Computed values

| formula | symmetry | case | functional | remark | result |
|---|---|---|---|---|---|
| amorphous In-Ga-Zn oxide (In:Ga:Zn = 2:1:2) | - | O atom (neighbours Ga at 1.91 Å (which has 4 O), In at 2.20 Å (5 O), In at 2.30 Å (6 O), In at 2.50 Å (6 O); 2.46 Å from the defect) at an O vacancy holding one H (charge +1; as H on metal; the missing O was bonded to 2 In and 1 Ga; nearest metals In at 2.0 Å, Ga at 2.0 Å, In at 2.1 Å, Ga at 3.2 Å and Zn at 3.6 Å) | r²SCAN | such values missed their lab check; a learned potential made the glass; includes a lasting rearrangement of the glass | quadrupole coupling C_Q of ¹⁷O -2.41 MHz; field-gradient asymmetry η 0.34 |
| second transition state for Si-N bond cleavage in the silicon nitride cluster model SiF3-NHSi(NH2)3 by H3PO4 in water | - | 3 further explicit waters, etchant at 1 mol/L, associative path; at this point: 2 H transfers | ωB97M-V/SMD//B3LYP-D4 | - | Si-N Wiberg bond order (bond to the leaving group) 0.60; intrinsic atomic orbital charge on the central Si 1.98 e; intrinsic atomic orbital charge on the leaving N -1.08 e |
| amorphous Ga-Zn oxide (Ga:Zn = 5:1) | - | Ga atom (bonded to 4 O; 3.81 Å from the defect) at an O vacancy (charge 0; the missing O was bonded to 2 Ga and 1 Zn; nearest metals Ga at 1.6 Å, Ga at 1.6 Å, Zn at 2.3 Å, Ga at 2.9 Å and Ga at 3.2 Å) | r²SCAN | such values missed their lab check; a learned potential made the glass | quadrupole coupling C_Q of ⁷¹Ga 25.1 MHz; field-gradient asymmetry η 0.61 |
| a-HfO2-coated WSe2 monolayer | - | O atom (bonded to 4 Hf at 2.10 to 2.40 Å; 2.5 Å from the defect's centre; 3.1 Å into the amorphous HfO2 from the interface) at an O vacancy (charge 0; 4.2 Å into the amorphous HfO2 from the interface) in a stack | HSE06 ΔSCF on HSE06+D3(BJ) geometries | atoms' shifts narrowly missed their lab check; one small model of the interface | core-level O 1s binding-energy shift (relative to the same atom without the defect) 0.04 eV |
| ferroelectric orthorhombic (Pca2_1) ZrO2 with 3.12% uncompensated oxygen vacancies (per O site) | - | (111) film at 0% biaxial strain, Zr32O62 cell, uniform polarization reversal with oxygen crossing the cation planes, through Pbcm | LDA | the same calculation in r2SCAN+rVV10 missed its lab check; real films switch at far lower fields | intrinsic coercive field from the path's steepest slope (forward) 13.4 MV/cm; intrinsic coercive field from the path's steepest slope (backward) 13.3 MV/cm |
| fluorinated (-111) surface of monoclinic HfO2 with 18.3 fluorine atoms per square nanometer | - | one impact of a neutral 50 eV Xe atom, incident along the normal, aimed at a point 0.1 Å from the highest Hf atom, on a line that passes 0.54 Å from F 1.8 Å above the top and 0.10 Å from Hf at the top, slab at 0 K | r2SCAN molecular dynamics | not checked against measurements; one trajectory, not a mean | kinetic energy of the reflected Xe 1.79 eV; share of its energy that the reflected Xe keeps 3.6 %; exit angle of the reflected Xe (from the normal) 19 degrees; scattering angle of the reflected Xe (from its incident direction) 161 degrees |
| zinc-blende SiGe | F-43m | Ni on Si's site, an ordered alloy, charge -1, spin 1/2, about Cs symmetry, nucleus: Si with 4 Ge at 2.39 to 2.41 Å, 3.94 Å from the atom with the most spin, mean of 2 alike | r2SCAN on HSE06 geometries | not the lowest state that a search found; not HSE06's ground state | net spin on the atom (in its Voronoi cell) 0.037 electrons |
| Mo atom inserted into amorphous La2Si2O7 | - | charge +4, mean over cells | PBEsol on r2SCAN geometries | not checked against measurements; a learned potential made the glass; a saddle is unconfirmed; a lower path may be missing | barrier to migrate 10 Å from its lowest site 5.49 eV |
| borophosphosilicate glass with three B and two P to 14 Si (modelled as Si28B6P4O75) | - | reaction B-O + HBr → B-Br + H-O of one molecule with one B-O bond, at one 1.36 Å bond picked as typical, with the attacked B bonded to 3 O, and the leaving O to 1 B and 1 Si at an angle of 137° to the bond, at the transition state | r2SCAN+rVV10 | the glass is a bond-switching model; the attacked bond doesn't fully break | Bader charge of the attacked B 2.43 e; Bader charge of the leaving O -1.55 e; Bader charge of the molecule's Br -0.60 e; Bader charge of the transferred H 0.55 e |
| the reaction CO* → C* + O* on Si-terminated TaSi2(10-12) precovered with 15.7 Si per nm² | - | 1.53 nm² cell | r2SCAN+rVV10//rev-vdW-DF2 | the same calculation in rev-vdW-DF2 missed its lab check on clean surfaces' barriers; the layer has a lower arrangement that the search missed; the saddle has no imaginary mode on a rigid slab; the surface itself rearranges; the layer is metastable | energy of the transition state relative to the gas-phase reactant -0.43 eV; energy of the transition state less that on the clean surface, both relative to the gas -0.05 eV |
| clean c-TaN(100) with a distorted structure | - | surface Ta atom (bonded to 5 N, and to In of the adsorbate; 0.7 Å below the adsorbate-free surface's top heavy atom) beside reacted InCl3 (split into Cl2In (on Ta) and Cl (on Ta)), coverage 0.65 per nm² | PBEsol ΔSCF on r2SCAN+rVV10 geometries | its lab check passed, but had no case like this; the thin slab distorts; the surface is metastable, as it has a lower form; the slab is probably too thin, so it may be 0.4 eV off; its calibration, in a metal, may not carry over; other products may be lower | core-level Ta 4f7/2 binding energy (from the Fermi level, calibrated to one measured line) 23.65 eV |
| SiH2(NEt2)2 adsorbed on hydroxylated β-Ga2O3(010), with 5.8 terminal OH and 5.8 bridging OH per nm² | - | coverage 0.49 per nm², intact | RPBE-D3//r2SCAN+rVV10 | not checked against measurements; at best metastable, as a reacted form is lower in r2SCAN+rVV10 | adsorption energy (negative if bound) -0.94 eV |
| 2H-MoS2 (P63/mmc) substitutionally doped with tantalum to 5.8×10²⁰ cm⁻³ (3.12% of the molybdenum sites) | - | bulk layered crystal, periodic array of neutral dopants, at the undoped r2SCAN+rVV10 lattice, no spin-orbit coupling | r2SCAN on r2SCAN+rVV10 geometries | the same calculation in HSE06 missed its lab check | optical effective mass of the holes 0.863 m_e; unscreened plasma energy 0.960 eV |
| Re atom inserted into amorphous WSi2 | - | relaxed from the largest voids, mean over sites | RPBE on r2SCAN geometries | not checked against measurements; a learned potential made the glass | solution energy (against bulk Re) -0.51 eV |
| H adatom on Rh(211) precovered with 5.6 C atoms per nm² | - | 1.07 nm² cell | optB88-vdW//rev-vdW-DF2 | the same calculation in rev-vdW-DF2 missed its lab check on clean surfaces; the layer rearranges into a lower form than its reference | formation energy (against H2(g)) -0.47 eV; change in adsorption energy from the clean surface (positive if weaker) 0.05 eV |
| Nb atom inserted into amorphous Ru72B28 | - | relaxed from the largest voids, mean over sites | RPBE on r2SCAN geometries | not checked against measurements; a learned potential made the glass; other atoms move most in some hops | solution energy at the easiest hop's saddle (against bulk Nb) 1.96 eV |
| P42/nmc tetragonal ZrO2, Be on 3.12% of cation sites, compensating O vacancies on 1.56% of O sites | - | clamped to the polar phase's (111) plane at +2% biaxial strain, in its own lowest orientation, one quasi-random Zr31BeO63 cell | PBEsol | the same calculation in r2SCAN+rVV10 missed its lab check; the tetragonal cell is distorted, and is tetragonal only on average | energy relative to the polar Pca21 film -16.7 meV per formula unit |
| amorphous oxide of In and Ga in the atomic ratio 1:1 | - | O atom (bonded to 3 In at 2.04 to 2.10 Å), defect-free, quenched sample 7 | r²SCAN | such values missed their lab check; a learned potential made the glass | quadrupole coupling C_Q of ¹⁷O 5.02 MHz; field-gradient asymmetry η 0.53 |
| YAG (Y3Al5O12) | - | Al-site Rh, on the 16a site with 6 O neighbours at a mean 1.92 Å | DD-RSH-CAM | less sure for a partly filled d or f shell; the host's gap may be too wide | transition level above valence band (+2/+1) 1.30 eV; transition level below conduction band (+2/+1) 6.78 eV; transition level above valence band (+1/0) 2.69 eV; transition level below conduction band (+1/0) 5.38 eV; transition level above valence band (0/-1) 5.88 eV; transition level below conduction band (0/-1) 2.20 eV |
| C-type Y2O3 | - | Y-site Fe, on the 8a site with 6 O neighbours at a mean 2.28 Å | HSE06 | this charge state isn't settled | distance from the Fe atom to its nearest neighbour, O (charge +3) 1.84 Å; displacement of the Fe atom from the lattice site (charge +3) 0.39 Å |
| Hf0.5Zr0.5O2:Al,Cl (Pbcn, Al cation fraction 6.25%, Cl anion fraction 3.12%) | - | stress-free, one quasi-random Hf15Zr15Al2O62Cl2 cell | HSE06 on r2SCAN+rVV10 geometries | not checked against measurements | energy relative to the polar Pca21 phase -6.0 meV per formula unit |
| decomposition of surface-bound SiH3OC(CH3)(CHC(CH3)(O)) to adsorbed acetylacetonate and adsorbed SiH3 on ruthenium (10-11) | - | acac: acetylacetonate | harmonic transition-state theory on optB88-vdW//rev-vdW-DF2 | the same calculation in rev-vdW-DF2 missed its lab check on barriers; a lower, chelated state may have been missed; the path may rise further; it probably has a faster way to split; only an estimate, as no saddle converged | log10 of the forward rate constant in s⁻¹ (200 °C) 12.6; log10 of the forward rate constant in s⁻¹ (300 °C) 12.6; log10 of the forward rate constant in s⁻¹ (400 °C) 12.7 |
| reactant complex of the gas-phase insertion WH2Cp2 + GeH2 → WH(GeH3)Cp2 | - | singlet | ωB97X-D3(BJ) | - | entropy at 298 K and 1 bar relative to the separated reactants -152.4 J/(mol K); total Hirshfeld charge on the first reactant's atoms 0.33 e |
| sulfur-doped germanium (Fd-3m) with a substitutional dopant concentration of 3.4×10²⁰ cm⁻³ (0.781 at.%) | - | periodic array of neutral dopants, at the undoped r2SCAN lattice, no spin-orbit coupling, conduction band edge taken at L | LAK on r2SCAN geometries | not checked against measurements; its carriers are neither clearly free nor bound | shift on doping of the lowest level into which the conduction band edge splits -0.652 eV; spectral weight of the lowest level into which the conduction band edge splits 8 %; shift on doping of the second-lowest level into which the conduction band edge splits -0.020 eV; spectral weight of the second-lowest level into which the conduction band edge splits 81 %; shift on doping of the third-lowest level into which the conduction band edge splits 0.211 eV; spectral weight of the third-lowest level into which the conduction band edge splits 8 % |
| AlN(0001), with three F for every four top Al atoms | - | surface Al atom (bonded to 3 N, and to C of the adsorbate; 1.8 Å below the adsorbate-free surface's top heavy atom) beside reacted ZnEt2 (split into C2H5Zn (on F) and C2H5 (on Al)), coverage 1.00 per nm² | r2SCAN on r2SCAN+rVV10 geometries | the slab has an unscreened polarization field; other products may be lower | Bader charge of Al (ground state) 2.40 e; Bader charge of Al (with the core hole, counting its charge) 2.57 e |
| MFM capacitor at V = 0 (film: Pca21 HfO2 (001), both electrodes: W (110)) | - | 8 cation planes thick, bcc W strained to fit the film, abrupt single-domain model, polarization counted from cubic fluorite, with 1 O added for each outermost cation at its top interface | r2SCAN+rVV10 | not checked against measurements; such voltages were far off in lab checks, mostly with the wrong sign | built-in voltage (top electron barrier minus bottom, at zero displacement field) -0.09 V |
| amorphous In-Ga-Zn oxide (In:Ga:Zn = 1:3:6) | - | 11 O atoms (those within 4 Å of the defect) at interstitial H (charge -1; as H on metal; nearest metals Ga at 1.6 Å, Ga at 2.0 Å, Ga at 2.9 Å, In at 3.0 Å and Zn at 3.3 Å) | r²SCAN | not checked against measurements; a learned potential made the glass; usually not the lowest form at this charge; without the cell's charged background, about 0.2 eV higher per unit of positive charge | mean initial-state O 1s binding-energy shift (relative to the same atoms without the defect) -0.12 eV |
| m-Hf0.5Zr0.5O2 (001) slab in vacuum (P21/c, 6 cation layers) | - | Hf and Zr in alternate planes, 2×1 cell, bare, doped with 2 N for O and 1 O vacancy per 53 Å² cell, dopants in the second cation layer at the face with the lower vacuum level before doping | PBEsol on r2SCAN+rVV10 geometries | the same calculation in r2SCAN+rVV10 missed its lab check; the doped film is only metastable with the dopants in the middle | segregation energy from the film's middle (negative if favorable) -0.022 eV per N |
| N on O's site in amorphous Ga-Zn oxide (Ga:Zn = 1:2) | - | at an O site originally bonded to Ga at 1.85 Å, Zn at 2.01 Å, Zn at 2.01 Å, Zn at 2.10 Å | HSE06 (relaxed in HSE06) | a learned potential made the glass; not checked against measurements, and a related check on crystals missed; one site in one model; may include the glass's own relaxation | transition level below conduction band (+1/0) 1.45 eV; transition level below conduction band (0/-1) 1.73 eV; transition level above valence band (+1/-1) 1.22 eV; transition level above valence band (+1/0) 1.36 eV; transition level above valence band (0/-1) 1.08 eV |
| amorphous In-Ga oxide (In:Ga = 1:2) | - | Ga atom (neighbours O at 1.88, 1.89, 1.93 and 2.16 Å; H at 1.61 Å; nearest metal In at 2.99 Å; 1.61 Å from the defect) at an O vacancy holding two H (charge 0; as two H on metals; the missing O was bonded to 3 Ga; nearest metals Ga at 1.9 Å, Ga at 2.3 Å, Ga at 2.7 Å, Ga at 3.0 Å and Ga at 3.3 Å) | HSE06 on r2SCAN geometries | such values missed their lab check; a learned potential made the glass; includes a lasting rearrangement of the glass | quadrupole coupling C_Q of ⁷¹Ga -18.9 MHz; field-gradient asymmetry η 0.55 |
| Y atom inserted into amorphous Ta3N5 | - | charge +3, mean over cells | r²SCAN | a learned potential made the glass | Bader charge of Y (at the start of migration) 2.16 e; net spin moment (at the start of migration) 0.0 μB; distance from Y to its nearest atom (at the start of migration) 2.25 Å; strain energy of the glass (at the start of migration) 1.99 eV |
| SiIN(CH3)2(ads) → SiN(CH3)2(ads) + I(ads) on C54-TiSi2(131) (Si/Ti termination, a < b < c) | - | - | harmonic transition-state theory on optB88-vdW//rev-vdW-DF2 | the same calculation in rev-vdW-DF2 missed its lab check on barriers | log10 of the backward rate constant in s⁻¹ (300 °C, per site at unit coverages) 5.4 |